Computed values

At the r²SCAN level, a Zn atom (neighbours O at 1.93, 1.94, 1.97 and 2.11 Å; nearest metal Ga at 3.08 Å; 2.49 Å from the defect) at interstitial H (charge +1; as a hydroxyl; nearest metals Zn at 2.5 Å, Zn at 2.5 Å, In at 2.7 Å, Ga at 3.0 Å and Ga at 3.0 Å) in amorphous InGaZnO4 (cooled at 270 K/ps) (remark: not checked against measurements; a learned potential made the glass; without the cell's charged background, about 0.2 eV higher per unit of positive charge; with the core hole its sign may differ) shows a Zn 1s XPS binding energy shift (initial-state approximation) referenced to the mean of all Zn sites in the defect-free film of 0.34 eV and an initial-state Zn 1s core-level binding energy shift relative to the same atom in the defect-free structure of 0.62 eV. At the transition-state theory on HSE06-D3(BJ)//r2SCAN+rVV10 level, the reaction O-H* + HfCl4 → O-HfCl3* + HCl on methylated amorphous SiO2 with 2.8 × 10¹⁴ Si-CH3/cm² and 1.4 × 10¹⁴ OH/cm² (SiOCH model) (1.45 nm² supercell, gas pressure 10 Pa) (remark: not checked against measurements; one patch of a glass that a learned potential made; the slab may have a lower form) shows an Ea,des of the gaseous product at 250 °C (Arrhenius) of 0.24 eV and a log10 k_des (k_des in s⁻¹) for the gaseous product at 250 °C of 11.6.